ωB97M-V//ωB97X-D3(BJ) run on the gas-phase dissociation MoCl4Br → MoCl3Br + Cl (remark: not checked against measurements) finished: bond dissociation energy at 0 K = 1.69 eV
ωB97M-V//ωB97X-D3(BJ) run on gas-phase dissociation SnH3(vinyl) → SnH3 + C2H3 (remark: not checked against measurements) finished: bond dissociation energy at 0 K = 3.22 eV
ωB97M-V//ωB97X-D3(BJ) run on the gas-phase dissociation RhHCl2 → RhHCl + Cl (remark: not checked against measurements; a ground state's spin is unsure) finished: bond dissociation energy at 0 K = 2.84 eV
B2GP-PLYP-D3(BJ)//ωB97X-D3(BJ) run on the gas-phase dissociation Sn(vinyl)2 → Sn(vinyl) + C2H3 (remark: not checked against measurements) finished: bond dissociation energy at 0 K = 2.83 eV
PBE0-D3(BJ)//ωB97X-D3(BJ) run on gas-phase dissociation Ta(O)H(OiPr)2 → TaH(OiPr)2 + O (remark: not checked against measurements; a ground state's spin is unsure) finished: bond dissociation energy at 0 K = 8.23 eV
PBE0-D3(BJ)//ωB97X-D3(BJ) run on gas-phase dissociation Ge(allyl)2 → Ge(allyl) + allyl (remark: not checked against measurements) finished: bond dissociation energy at 0 K = 1.93 eV
CCSD(T)//ωB97X-D3(BJ) run on the gas-phase dissociation MoClBr2 → MoBr2 + Cl (remark: not checked against measurements) finished: bond dissociation energy at 0 K = 3.90 eV
ωB97M-V//ωB97X-D3(BJ) run on gas-phase dissociation RhCp(C2Me2) → Rh(C2Me2) + Cp, C2Me2: 2-butyne (remark: not checked against measurements) finished: bond dissociation energy at 0 K = 3.70 eV
CCSD(T)//ωB97X-D3(BJ) run on the gas-phase dissociation AlMeBr2 → AlBr2 + CH3 (remark: not checked against measurements) finished: bond dissociation energy at 0 K = 3.51 eV
ωB97M-V//ωB97X-D3(BJ) run on gas-phase dissociation InH2(NEtMe) → InH(NEtMe) + H (remark: not checked against measurements) finished: bond dissociation energy at 0 K = 3.07 eV
CCSD(T)//ωB97X-D3(BJ) run on the gas-phase dissociation InF2(NH2) → InF2 + NH2 (remark: not checked against measurements) finished: bond dissociation energy at 0 K = 2.96 eV
CCSD(T)//ωB97X-D3(BJ) run on the gas-phase dissociation Hdmap → dmap + H, parent molecule: 1-dimethylamino-2-propanol, dmap: 1-dimethylamino-2-propoxyl radical (remark: not checked against measurements) finished: bond dissociation energy at 0 K = 4.53 eV
B2GP-PLYP-D3(BJ)//ωB97X-D3(BJ) run on gas-phase dissociation AlMe2(tBu) → AlMe(tBu) + CH3 (remark: not checked against measurements) finished: bond dissociation energy at 0 K = 3.43 eV
B2GP-PLYP-D3(BJ)//ωB97X-D3(BJ) run on gas-phase dissociation TiCl(OMe)3 → Ti(OMe)3 + Cl (remark: not checked against measurements) finished: bond dissociation energy at 0 K = 4.41 eV
ωB97M-V//ωB97X-D3(BJ) run on gas-phase dissociation GeCl3(Me-amd) → GeCl3 + Me-amd, Me-amd: N,N'-dimethylacetamidinato (remark: not checked against measurements) finished: bond dissociation energy at 0 K = 3.30 eV
r²SCAN-D4//ωB97X-D3(BJ) run on the gas-phase dissociation ZnBrI → ZnI + Br (remark: not checked against measurements) finished: bond dissociation energy at 0 K = 3.79 eV
ωB97M-V//ωB97X-D3(BJ) run on dissociation of GeO₂ into GeO and O in the gas phase (remark: not checked against measurements) finished: bond dissociation energy at 0 K = 2.79 eV
PBE0-D3(BJ)//ωB97X-D3(BJ) run on Au–N₂ bond cleavage in gas-phase Au(N₂) (remark: not checked against measurements) finished: bond dissociation energy at 0 K = 0.03 eV
PBE0-D3(BJ)//ωB97X-D3(BJ) run on the gas-phase dissociation Ni(CO)(CNMe) → Ni(CNMe) + CO, CNMe: methyl isocyanide (remark: not checked against measurements) finished: bond dissociation energy at 0 K = 2.19 eV
PBE0-D3(BJ)//ωB97X-D3(BJ) run on gas-phase dissociation YMe3 → YMe2 + CH3 (remark: not checked against measurements) finished: bond dissociation energy at 0 K = 2.69 eV
B2GP-PLYP-D3(BJ)//ωB97X-D3(BJ) run on gas-phase dissociation Cu(OH)(dmap) → Cu(OH) + dmap, dmap: 1-dimethylamino-2-propoxo (remark: not checked against measurements) finished: bond dissociation energy at 0 K = 2.89 eV
B2GP-PLYP-D3(BJ)//ωB97X-D3(BJ) run on gas-phase dissociation tBuCl → tBu + Cl, parent molecule: tert-butyl chloride (remark: not checked against measurements) finished: bond dissociation energy at 0 K = 3.51 eV
ωB97M-V//ωB97X-D3(BJ) run on gas-phase dissociation SnH2(OMe)2 → SnH2(OMe) + OCH3 (remark: not checked against measurements) finished: bond dissociation energy at 0 K = 3.29 eV
r²SCAN-D4//ωB97X-D3(BJ) run on the gas-phase dissociation HfMeCl2 → HfCl2 + CH3 (remark: not checked against measurements) finished: bond dissociation energy at 0 K = 3.19 eV
B2GP-PLYP-D3(BJ)//ωB97X-D3(BJ) run on the gas-phase dissociation nPr → CH3CH2CH + H, parent molecule: propyl radical (remark: not checked against measurements; a ground state's spin is unsure) finished: bond dissociation energy at 0 K = 4.55 eV
B2GP-PLYP-D3(BJ)//ωB97X-D3(BJ) run on the gas-phase dissociation RhCp(NCMe) → Rh(NCMe) + Cp, NCMe: acetonitrile (remark: not checked against measurements) finished: bond dissociation energy at 0 K = 3.19 eV
CCSD(T)//ωB97X-D3(BJ) run on dissociation of SbH₂ into SbH and H in the gas phase (remark: not checked against measurements) finished: bond dissociation energy at 0 K = 2.57 eV
CCSD(T)//ωB97X-D3(BJ) run on gas-phase dissociation AlCl(OiPr) → AlCl + OiPr (remark: not checked against measurements) finished: bond dissociation energy at 0 K = 2.92 eV
B2GP-PLYP-D3(BJ)//ωB97X-D3(BJ) run on dissociation of CBr₃I into CBr₂I and Br in the gas phase (remark: not checked against measurements) finished: bond dissociation energy at 0 K = 2.23 eV
ωB97M-V//ωB97X-D3(BJ) run on dissociation of MoO₂Cl(NH₂) into MoOCl(NH₂) and O in the gas phase (remark: not checked against measurements; unsure, as CCSD(T) disagrees; a ground state's spin is unsure) finished: bond dissociation energy at 0 K = 6.17 eV
B2GP-PLYP-D3(BJ)//ωB97X-D3(BJ) run on dissociation of AsOCl into AsO and Cl in the gas phase (remark: not checked against measurements) finished: bond dissociation energy at 0 K = 3.36 eV
r²SCAN-D4//ωB97X-D3(BJ) run on gas-phase dissociation AuMe(N2) → Au(N2) + CH3 (remark: not checked against measurements; a ligand is only loosely held, with no true bond) finished: bond dissociation energy at 0 K = 3.40 eV